First-principles data

Crystal, Space group, Case, Theory, Remark, Result
O vacancy with 2 N in place of 2 O beside it near the interface of Al2O3 on Si(001), -, "0.2 Å into the amorphous Al2O3 from interface 1, the upper (001) face of Si against Al2O3", r2SCAN, one site in one model; shallow levels aren't counted; includes a wider rearrangement of the stack; its rebonding leaves an atom further out short of a bond, equilibrium trap charge state with EF at Ev of Si 1 e; defect charge state with the Fermi level at the Si conduction band edge -2 e
cobalt, No. 194, "in biaxial tension in (0001), equal strains in the plane, free along its normal", PBEsol, -, change in volume when biaxially strained by 12% 15.8 %; change in volume when biaxially strained by 14% 17.8 %; change in volume when biaxially strained by 16% 19.2 %
"In-Ga-Zn oxide (amorphous, 3:2:1 metal atomic ratio)", -, "Ga atom (bonded to 6 O; to 5 O without the defect; 3.58 Å from the defect) at an O vacancy with one H 6.8 Å away (charge +1; as H on metal; the missing O was bonded to 2 In, 1 Ga and 1 Zn; the metals nearest to the vacant site are Zn at 1.9 Å, In at 1.9 Å, Ga at 2.3 Å, In at 2.5 Å and In at 3.4 Å)", HSE06 on r2SCAN geometries, such values missed their lab check; a learned potential made the glass; includes a lasting rearrangement of the glass, C_Q (e²qQ/h) of ⁷¹Ga -11.1 MHz
CCHCH2O* → CCHCHO* + H* on Pt(111), -, -, rev-vdW-DF2, -, transition-state C–H bond length for the bond being broken 1.38 Å; magnitude of the imaginary frequency at the transition state in the rigid-slab approximation 982 cm⁻¹; total net Bader charge of the adsorbed species in the TS geometry -0.40 e; zero-point energy contribution to the forward activation barrier -0.16 eV